B-ditantalum pentoxide (C2/c, no. 15), H substitutional on O, 8f site, 2-fold Ta coordination, ⟨d⟩ = 1.92 Å; r²SCAN with HSE06 band edges (remark: a further charge may be stable; this method missed its lab check); highest thermodynamically stable charge state: 1 e; lowest charge state that is stable: 0.00 e
rutile (titanium(IV) oxide), La substitutional on Ti; r²SCAN with HSE06 band edges (remark: this method missed its lab check); highest thermodynamically stable charge state: 1 e; lowest charge state that is stable: -1 e
fluorite calcium difluoride, Sc substitutional on Ca; DD-RSH-CAM (remark: this method missed its lab check); highest thermodynamically stable charge state: 1 e; lowest charge state that is stable: -3 e
ferroelectric lithium metaniobate, In substitutional on Li; DFT-HSE06 (remark: a further charge may be stable); highest thermodynamically stable charge state: 2 e; lowest charge state that is stable: 0.00 e
wurtzite InN (P63mc), interstitial P; DD-RSH-CAM (remark: a lower state may be missing; the guest may have taken a host atom's site; this method missed its lab check); highest thermodynamically stable charge state: 5 e
HfZrO4 (P21), Sb on Hf's site, an ordered alloy; DD-RSH-CAM (remark: this method missed its lab check); highest thermodynamically stable charge state: 1 e; lowest charge state that is stable: -1 e
tritantalum pentanitride (Cmcm, no. 63), As interstitial; r²SCAN with HSE06 band edges (remark: a lower state may be missing; a further charge may be stable); highest thermodynamically stable charge state: 3 e; lowest charge state that is stable: -1 e
wurtzite cadmium(II) selenide, F substitutional on Se; DFT-HSE06 (remark: this method missed its lab check); highest thermodynamically stable charge state: 1 e; lowest charge state that is stable: 0.00 e
IGZO (R3m, no. 160), H substitutional on O, at the 3a Wyckoff position with 1 Ga + 3 Zn neighbours, average distance 1.98 Å; r²SCAN with HSE06 band edges (remark: a further charge may be stable; this method missed its lab check); highest thermodynamically stable charge state: 1 e; lowest charge state that is stable: 0.00 e
hawleyite (cadmium monosulfide), Cr interstitial; DFT-HSE06 (remark: a lower state may be missing; a charge may not be stable; a further charge may be stable; this method missed its lab check); highest thermodynamically stable charge state: 3 e
bixbyite diindium trioxide, Co interstitial; r²SCAN with HSE06 band edges (remark: a lower state may be missing; a charge may not be stable; the carriers may be the host's own; a further charge may be stable); highest thermodynamically stable charge state: 4 e
wurtzite GaN (P63mc), Ba on Ga's site; DFT-HSE06 (remark: not checked against measurements); highest thermodynamically stable charge state: 1 e; lowest charge state that is stable: -1 e